{"compound": "P63/mmc MoS2(0001) on Fd-3m Si(100)", "method": "r2SCAN+rVV10", "ideal work of separation (W_sep) [J/m²]": 0.66, "shortest distance across the interface [Å]": 2.33, "interfacial dipole shift [eV]": 0.39}